{"compound": "tetragonal Al₄Ni₅Zr", "space_group": "P4/mmm", "system": "V_Zr× center, supercell size: 40 atoms", "method": "DFT-r2SCAN", "N(E) within ~0.4 eV of EF [states/eV per atom]": 0.510}
{"compound": "Zr₃Te", "system": "(110) thin film, ca. 10 Å thick", "method": "DFT-PBEsol", "N(E) within ~0.2 eV of EF [states/eV per atom]": 1.130}
{"compound": "orthorhombic CoHfSi", "space_group": "Pnma", "method": "DFT-PBEsol", "E_f [eV per atom]": -0.92}
{"compound": "monoclinic Zn₂Cd₃SeTe₄", "space_group": "Cm", "method": "DFT-PBEsol", "length of lattice vector a [Å]": 7.622, "b [Å]": 4.414, "length of lattice vector c [Å]": 18.23, "mass density [g/cm^3]": 5.779, "mean nearest-neighbor separation [Å]": 2.662, "mean interatomic distance between zinc and its 4 nearest neighbouring atoms [Å]": 2.659}
{"compound": "monoclinic NbS₂Br₂", "space_group": "C2/m", "system": "ultrathin sheet, 3-layer", "method": "r²SCAN+D3(BJ)", "E_vac − E_VBM [eV]": 5.79}
{"compound": "monoclinic Al₂GaInN₄", "space_group": "Pm", "system": "V_Al× center (site 3 of 4), supercell size: 32 atoms", "method": "DFT-PBEsol", "remark": "doubtful: the cell, or its vacuum, may be too small for this result", "net μ_spin per cell [μ_B]": 1, "maximum local spin moment [μ_B]": 0.427}
{"compound": "monoclinic AlB₂N₃", "space_group": "Pm", "system": "V_N× center (site 2 of 6), supercell size: 48 atoms", "method": "r²SCANh", "calculated widest DOS gap near the Fermi level EF [eV]": 1.699, "calculated ε(lowest unoccupied) − ε(highest occupied) [eV]": 1.403, "net μ_spin per cell [μ_B]": 1, "maximum local spin moment [μ_B]": 0.124}
{"compound": "monoclinic strontium titanium oxide", "space_group": "P2₁/m", "system": "(100) facet, 10.8 Å thick film", "method": "DFT-r2SCAN", "γ_surf [J/m2]": 0.94}
{"compound": "orthorhombic InLa₂Ge", "space_group": "Amm2", "system": "(010) facet, 13.9 Å thick film", "method": "r²SCAN+SOC", "N(E) within ~0.2 eV of EF [states/eV per atom]": 0.973}
{"compound": "Na2CaMgBr6", "space_group": "R3", "method": "DFT-PBEsol", "average electron effective mass [mₑ]": 0.31}
{"compound": "monoclinic Ir₆MnTi₅", "space_group": "P2/m", "system": "Hf_Ti center (next to 8 Ir and 4 Ti), on 1 of 10 sublattice sites", "method": "r²SCAN+rVV10", "remark": "not the ground state; doubtful: it includes the strain energy of another functional's geometry", "substitution energy [eV]": 0.13}
{"compound": "Ti3Pd3GeSi2", "space_group": "Imm2", "method": "DFT-r2SCAN", "mean atomic volume [Å³ per atom]": 16.9}
{"compound": "monoclinic SnGe₆Si", "space_group": "Cm", "method": "DFT-r2SCAN", "length of lattice vector a [Å]": 26.70, "b [Å]": 4.073, "length of lattice vector c [Å]": 7.059}
{"compound": "RbLiBr2", "space_group": "Immm", "system": "(100) surface, 6.4 Å film", "method": "HISS", "CBM depth below vacuum [eV]": 1.70}
{"compound": "Pd2Ni3GeSi3", "space_group": "Amm2", "system": "(010) surface, 10.7 Å film", "method": "DFT-PBEsol", "mean nearest-neighbor separation [Å]": 2.324, "extent of the slab's atomic coordinates along the surface normal [Å]": 10.21, "smallest interatomic separation [Å]": 2.225}
{"compound": "Ru2PtNiAl4", "space_group": "R-3m", "method": "DFT-PBEsol", "C33 [GPa]": 371.0, "C44 [GPa]": 82.52, "Voigt-Reuss-Hill Poisson ratio ν_VRH": 0.301, "polycrystalline longitudinal elastic wave velocity vl [km s⁻¹]": 6.090, "transverse sound velocity vt of the polycrystalline aggregate [km s⁻¹]": 3.250, "θD from elastic constants [K]": 459.9}